Simulation summary

We ran r2SCAN on an O atom (neighbours Ga at 1.83 Å (which has 4 O), Ga at 1.88 Å (4 O), Zn at 2.07 Å (5 O); 3.77 Å from the defect) at an O vacancy (charge 0; the missing O was bonded to 1 In, 2 Ga and 1 Zn; nearest metals Zn at 1.5 Å, Ga at 1.7 Å, Ga at 2.3 Å, In at 2.4 Å and Ga at 3.7 Å) in low-density a-InGaZnO4 (ρ = 5.53 g/cm³) (remark: not checked against measurements; a learned potential made the glass; with the core hole its sign may differ) and found that its O 1s XPS binding energy shift (initial-state approximation) referenced to the mean of all O sites in the defect-free film is 0.09 eV and its initial-state O 1s core-level shift (CLS) from the same atom's binding energy in the pristine structure is -0.71 eV.